Computed values

The reaction 1/2 Cl2(g) → Cl(surface) on GaN(10-10) + 8.1 Cl/nm² (adsorbed on the bare surface) (0.99 nm^2 surface supercell) was studied in (RPA+rSE)@PBEsol//r2SCAN+rVV10 (remark: not checked against measurements; a rebuilt layer, which a real surface needn't reach), where its avg. reaction energy, zero to current coverage equals -1.51 eV.
trimethyl(methylcyclopentadienyl)platinum(IV) on the clean Mo(110) surface (non-dissociative adsorption, θ = 0.89 nm⁻²) was studied in rev-vdW-DF2 (remark: the same calculation in r2SCAN+rVV10 missed its lab check; partly dissociated, with a bond stretched by over 18%), where its adsorption energy (negative if bound) equals -4.54 eV.
Within PBEsol on HSE06 geometries, the model's only O atom bonded to two Hf, one Ga and one Zn in the amorphous HfO2 in a stack of bilayer of a-HfO2 on top of a-InGa3Zn2O8 (remark: atoms' shifts narrowly missed their lab check; one small model of the interface) is found to have an initial-state O 1s binding energy minus the mean value inside amorphous HfO2 of 0.69 eV.
A surface Al atom (bonded to 5 O, and to N of the adsorbate; 1.9 Å below the adsorbate-free surface's top heavy atom) beside intact adsorbed (3-aminopropyl)triethoxysilane on non-crystalline Al2O3 carrying 7.2 OH per nm² of surface (0.45 nm⁻² coverage) was studied in r2SCAN on r2SCAN+rVV10 geometries (remark: one small patch, and a learned potential made the glass; the surface is metastable, as it has a lower form), where its initial-state Bader charge of Al (no core hole) equals 2.51 e and its Bader charge of Al with the core hole (hole charge included) equals 2.93 e.
Within DFT (r2SCAN), one additional S atom incorporated in an amorphous WSi2 matrix (in one cell, at the highest saddle of the easiest endless path, with nearby atoms Si 2.11, Si 2.13, W 2.31 Å away) (remark: a learned potential made the glass) is found to have a partial charge on sulfur from Bader analysis of -1.44 e, a partial atomic volume Ω_S (rough estimate) of 24.9 Å^3 and a max. displacement u_max of the host atoms (reached by Si) of 1.20 Å.
An ordered monolayer of the phosphonic acid C6H6F9O3P (R-PO(OH)2 → RPO3H* + ½ H2, R = 1H,1H,2H,2H-perfluorohexyl) on clean (110) facet of RuAl (grafting density 3.19 molecules/nm², 2 per simulation cell) was studied in BEEF-vdW on rev-vdW-DF2 geometries (remark: not checked against measurements; r2SCAN+rVV10's magnetism here may be an artefact), where its grafting energy per molecule from the vapour onto the ungrafted surface (favourable when negative) equals -2.04 eV and its bare-substrate work function equals 4.91 eV.
Within PBEsol ΔSCF on r2SCAN+rVV10 geometries, an O atom (bonded to C and Al, and to Hf of the surface) of intact adsorbed AlMe2(OiPr) on fluorinated (-111) surface of monoclinic HfO2 with 18.3 F atoms per nm² (0.76 nm⁻² coverage) (remark: its lab check passed, but had no case like this; the surface is metastable, as it has a lower form; a bond of the surface opens) is found to have an E_B(O 1s) (adsorbate-free surface E_vac = 0, calibrated to one experimental line) of 539.23 eV and an O 1s chemical shift referenced to the substrate's own O 1s line of 1.40 eV.
An O atom (bonded to 2 Ga and 2 Zn; 3.50 Å from the defect) at interstitial H (charge -1; as a hydroxyl; nearest metals Zn at 2.3 Å, Zn at 2.5 Å, Zn at 2.5 Å, Zn at 2.6 Å and Ga at 2.9 Å) in amorphous mixed oxide of indium, gallium and zinc in the atomic proportions 1:1:4 was studied in DFT (r2SCAN) (remark: not checked against measurements; a learned potential made the glass; it may ionize in a larger cell; metals trap two of the electrons, and in HSE06 such forms are almost never as stable as charge +1; includes a lasting rearrangement of the glass; without the cell's charged background, about 0.2 eV higher per unit of positive charge; with the core hole its sign may differ), where its initial-state O 1s binding energy relative to the average for oxygen in the defect-free film equals 0.11 eV and its initial-state O 1s core-level binding energy shift relative to the same atom in the defect-free structure equals -0.45 eV.
Within B3LYP-D4/C-PCM, intermediate 2 for NH3-aided hydrolysis of the Si–O bond of Si(OSiH3)3–OH, a cluster model of SiO2, in water (3 further explicit waters, etchant at 1 mol/L, associative path; at this point: adduct) is found to have a Si-O bond distance (bond to the leaving group) of 1.693 Å.
the reaction Rh(Me-amd)(CO)2* → Rh(CH3NC(CH3)NCH2)(CO)2* + H* on Rh(111) precovered with 1.9 Me-amd per nm² (1.57 nm² cell, Me-amd: N,N'-dimethylacetamidinate) was studied in harmonic transition-state theory on rev-vdW-DF2 (remark: this method missed its lab check on clean surfaces' barriers; may be too fast, as any rise to the separated fragments isn't counted), where its log10(k_1/s⁻¹), forward step, T = 200 °C equals 4.3, its log10(k_1/s⁻¹), forward step, T = 300 °C equals 5.5, its log10(k_1/s⁻¹), forward step, T = 400 °C equals 6.3 and its log₁₀ of the reaction probability per gas-surface collision at 300 °C, without blocking by the layer equals 0.0.
The reaction Zr(Me2amd)* + 3 F* → Zr vacancy + ZrF3(Me2amd)(g) (Me2amd = N,N'-dimethylacetamidinate) at a top Zr atom (originally bonded to 6 F; already out on the surface, 6.4 Å from its lattice site) on F-covered monoclinic ZrO2(-111), 18.0 F atoms/nm² (on a reconstructed surface, cell area 1.33 nm²) was studied in rev-vdW-DF2//r2SCAN+rVV10 (remark: not checked against measurements; includes a rearrangement of the surface; the surface has many rebuilt forms, and lower ones may exist; the surface is metastable, as it has a lower form), where its E_des of the etch product equals 2.39 eV.
An ordered monolayer of the thiol C6HF5S (R-SH → RS* + ½ H2, R = pentafluorophenyl) on (100) face of bare copper (grafting density 3.94 molecules/nm², 2 per simulation cell) was studied in BEEF-vdW on rev-vdW-DF2 geometries (remark: this kind of calculation missed its lab check; without the metal adatoms that real thiolates bind; such changes were mostly too negative), where its change in work function after coating (Δφ) equals 0.60 eV.
Re_Zn in wurtzite ZnO (charge +3, spin 1, about C3v symmetry, nucleus: Zn with 4 O at 1.90 to 2.23 Å, 3.11 Å from the atom with the most spin, mean of 3 alike) was studied in hybrid DFT (HSE06) (remark: the isotropic part lacks core polarization), where its ⁶⁷Zn A-tensor principal value closest to zero equals 9.60 MHz, its intermediate-magnitude principal value of the ⁶⁷Zn hyperfine tensor equals 9.65 MHz and its ⁶⁷Zn A-tensor principal value (largest by magnitude) equals 10.7 MHz.
An O atom (bonded to 2 In and 2 Zn at 1.94 to 2.40 Å) in amorphous oxide of In and Zn in the atomic ratio 2:1 (no defects, quench #5) was studied in DFT (r2SCAN) (remark: such values missed their lab check; a learned potential made the glass), where its ¹⁷O NMR quadrupolar coupling parameter C_Q equals -2.60 MHz and its asymmetry parameter of the nuclear quadrupole interaction equals 0.87.
Within DFT (r2SCAN), an ordered alloy formed by replacing 1 out of every 16 Ge atoms with Si in Ge (Fd-3m) (Ge15Si (F-43m), uncharged cell, pure shear stress on (111) along [11-2], other stresses zero) is found to have a separation of the neighboring germanium atoms pulled apart most when sheared to 17.5% strain of 2.512 Å, a separation of the neighboring germanium atoms pulled apart most when sheared to 21% strain of 2.519 Å, a separation of the neighboring germanium atoms pulled apart most when sheared to 24.5% strain of 2.528 Å, a separation of the neighboring germanium atoms pulled apart most when sheared to 28% strain of 2.539 Å, a separation of the neighboring germanium atoms pulled apart most when sheared to 31.5% strain of 2.553 Å and a separation of the neighboring germanium atoms pulled apart most when sheared to 35% strain of 2.564 Å.
a parallel bilayer of H-WTe2 on HfS2 midway between AbC AbA and AbC BcB stacking (stacking order: bottom → top, anions: uppercase, in-plane lattices: strained to match) was studied in HSE06-D3(BJ) on r2SCAN+rVV10 geometries (remark: not checked against measurements; rough, as the gap is nearly or fully closed), where its potential step (top vacuum minus bottom vacuum) equals 76.1 mV.